Formula; Symmetry; Case; Theory; Result
monoclinic Ba4I2PbSe; P2/m, #10; -4.5% biaxial strain in the (001) plane; r²SCAN; "lattice parameter along the a axis 8.137 Å; b 4.780 Å; cell parameter along the c axis 9.127 Å; mass density 5.357 g/cm³; mean distance to the closest neighbouring atom 3.385 Å; minimum first-shell coordination distance d_min of Pb 3.319 Å"
triclinic Al5Co2Ir2Ni; P-1, #2; -; r²SCAN; "lattice parameter along the a axis 6.471 Å; b 6.523 Å; cell parameter along the c axis 6.539 Å; mass density 9.366 g/cm³; mean distance to the closest neighbouring atom 2.481 Å"
SrCuAs; I41md; -; r²SCAN; calculated energy band gap 0.21 eV
tetragonal Cl3CsLi2; P-4m2, #115; on the lattice of CsLi2Br3; r²SCAN; incompressibility 9 GPa